WO₂ (tungsten dioxide) [Fm-3m]; GAM; lowest optical phonon at the zone centre (negative if imaginary) -198.4 cm⁻¹
PtSi (platinum silicide) [Pm-3m], at the lattice parameters of RuSi; r²SCAN (remark: without LO-TO splitting); highest zone-center phonon frequency 227 cm-1
AgZnGe [F-43m]; HSE; elastic constant C44 11.65 GPa; Poisson's ratio (Hill average) 0.474
Sr₂HfSnO₆ [C2/m]; HSE; computed smallest direct gap 5.970 eV
LiScPd₂ [P4/mmm]; LDA (remark: doubtful: the cell and its end members may not have kept one structure); energy of mixing from ScPd and LiPd in the Pm-3m structure -94.75 meV/atom
ZrTi₅Ga₂N₂ [Amm2]; rev-vdW-DF2; density of states within about 0.2 eV of the Fermi level 0.627 states/eV per atom
Cs₂CdZrO₄ [I-4]; HSE; computed band gap 4.44 eV
ZrTi₂S₂Se₄ [P3m1], at the lattice parameters of ZrSn₂S₂Se₄; rVV10; lowest optical phonon at the zone centre (negative if imaginary) -109.1 cm⁻¹
MgYScNi₂ [I-4m2]; GGA-PBEsol; formation energy -0.25 eV/atom
Na₂Ag₃F₄Br [Cm]; r²SCAN; volume 16.2 Å³/atom
cubic barium zirconate, [110]–[001] shear strain: +4.5%; LDA; lowest optical phonon at the zone centre (negative if imaginary) 71.41 cm⁻¹; mean electronic relative permittivity 4.932; long-wavelength refractive index (mean over directions) 2.221; vs measured: unstrained BaZrO3 (Pm-3m): electronic permittivity 4
NbMnRuIr [F-43m], under biaxial strain of +0.5% in the (111) plane; PET-OMat-S (machine-learned potential); lowest optical phonon at the zone centre (negative if imaginary) 156.9 cm⁻¹
Mg₄S₂SeTe [Cm]; HSE; computed smallest direct gap 2.920 eV
NaSbSe₂ [R-3m], under biaxial strain of +1.5% in the (11-20) plane; MS0; energy relative to the unstrained cell 2.551 meV/atom; mean in-plane stress, positive in tension 1.194 GPa
Hf₄N [Pm-3m], uniaxial strain ε = -0.75% along [001]; HSE03; lowest optical phonon at the zone centre (negative if imaginary) 90.90 cm⁻¹
Sr₅MgS₆ [C2/m], at the lattice parameters of Ca₅MgS₆; HSE; computed smallest direct gap 3.687 eV